DFT results

Calculations on tetragonal niobium trialuminide in I4/mmm, #139 (D022 structure, in tension along [001], other stresses relaxed) with r2SCAN (remark: past the first instability in r2SCAN) yield a minimum phonon frequency over q-points commensurate with a small supercell at a tensile strain of 17.5% (excluding acoustic modes at Γ, imaginary given as negative) of -1.45 THz and a minimum phonon frequency over q-points commensurate with a small supercell at a tensile strain of 20% (excluding acoustic modes at Γ, imaginary given as negative) of -2.58 THz.